Computed values

r2SCAN+SOC gives Sc at the Hf position in orthorhombic hafnium titanium niobium silicide Hf2TiNbSi8 (space group C222) (1 out of 8) a density of states within about 0.4 eV of the Fermi energy of 0.269 states/eV per atom. MACE-MPA-0 (machine-learned potential) predicts that a neutral Zr interstitial in tetragonal ZrGaAl2 intermetallic (space group P4/mmm) (32 atoms per supercell, pure elements as reference) has an E_form of 3.09 eV. GW (G0W0@r2SCAN) gives trigonal ordered InTe0.5Se0.5 (space group P3m1) a calculated width of the largest electronic gap close to EF of 0.759 eV and a calculated ε(lowest unoccupied) − ε(highest occupied) of 0.759 eV. DFT (LDA) gives Si at the Ga position in tetragonal Mg9InGa2 intermetallic (space group P4/mmm) (1 out of 8) a density of states within about 0.4 eV of the Fermi energy of 0.365 states/eV per atom. optB88-vdW predicts that a (100)-oriented surface of orthorhombic Ag2GeS2Te (space group Imm2) (4.1 Å thin film) has an ionisation energy of 5.50 eV. MACE-MPA-0 (machine-learned potential) predicts that cuprite Cu2O has a heat of formation of -0.49 eV atom⁻¹. When it is measured, the formation enthalpy is -168.6 kJ/mol (cubic). LDA+U gives tetragonal YScVAsO8 (space group I-4m2) a CBM effective mass of 2.36 mₑ. DFT-PBEsol gives orthorhombic Nb2VNi intermetallic (space group Ama2) a polycrystalline P-wave velocity of 6.154 km s⁻¹, a S-wave velocity of the polycrystalline material of 3.213 km s⁻¹ and a θD^el of 436.5 K. DFT-PBEsol gives the (100) surface of MoIr2 (space group Pnma) (7.1 Å film) a workfunction of 5.06 eV. PET-OMat-S (machine-learned potential) predicts that a (11-20)-oriented surface of hexagonal Ti4C2AsP (space group P-6m2) (7.8 Å thin film) has a surface energy per unit area of 2.14 J/m^2. SevenNet-0 (machine-learned potential) gives a (11-20)-oriented surface of rhombohedral ordered InP0.6As0.4 (space group R-3m) (7.8 Å thin film) a surface energy per unit area of 0.43 J/m^2. r2SCAN+D3(BJ)-ATM gives a neutral Ga-on-Sn antisite in In6GaSn2 (space group C2/m) (27-atom cell, from the pure elements) an E_form of 0.06 eV.